[r2SCAN+rVV10] Ti3Ba3O8 (C2/m) (remark: the magnetic order is undecided): largest atom-resolved magnetic moment = 0.39 μB, μ_0M_s = 0.12 T, spin polarization ratio at the Fermi energy (absolute value) = 89 %, magnetic energy difference ΔE = E_other − EFM (lowest-energy other order) = 2 meV per magnetic atom
[r2SCAN+U] melilite-type MnBa2Ge2O7: largest atom-resolved magnetic moment = 4.07 μB, μ_0M_s = 0.00 T, magnetic energy difference ΔE = E_other − EFM (lowest-energy other order) = -2 meV per magnetic atom
[DFT (r2SCAN)] InNb4Ti (Cmmm) (remark: the magnetic order is undecided): largest atom-resolved magnetic moment = 0.31 μB, μ_0M_s = 0.00 T, spin polarization ratio at the Fermi energy (absolute value) = 0.00 %, magnetic energy difference ΔE = E_other − EFM (lowest-energy other order) = -2 meV per magnetic atom
[DFT (r2SCAN)] ordered CoSn0.0625Si0.9375 (Fm-3m): largest atom-resolved magnetic moment = 0.96 μB, μ_0M_s = 0.48 T, spin polarization ratio at the Fermi energy (absolute value) = 51 %, magnetic energy difference ΔE = E_other − EFM (lowest-energy other order) = 13 meV per magnetic atom
[r2SCAN+rVV10] MnSbS3 (C2/m): largest atom-resolved magnetic moment = 4.21 μB, μ_0M_s = 0.00 T, magnetic energy difference ΔE = E_other − EFM (lowest-energy other order) = -34 meV per magnetic atom
[DFT (r2SCAN)] GaPt4Fe3 (P4/mmm): largest atom-resolved magnetic moment = 3.32 μB, μ_0M_s = 1.12 T, spin polarization ratio at the Fermi energy (absolute value) = 57 %, magnetic energy difference ΔE = E_other − EFM (lowest-energy other order) = 22 meV per magnetic atom
[DFT (r2SCAN)] Ba2NpNbO6 (C2/m) (remark: the magnetic order is undecided): largest atom-resolved magnetic moment = 3.16 μB, μ_0M_s = 0.30 T, spin polarization ratio at the Fermi energy (absolute value) = 100 %, magnetic energy difference ΔE = E_other − EFM (lowest-energy other order) = 2 meV per magnetic atom
[r2SCAN+rVV10] 3R-TaS2 (remark: the magnetic order is undecided): largest atom-resolved magnetic moment = 0.31 μB, μ_0M_s = 0.14 T, spin polarization ratio at the Fermi energy (absolute value) = 55 %, magnetic energy difference ΔE = E_other − EFM (lowest-energy other order) = 0.0 meV per magnetic atom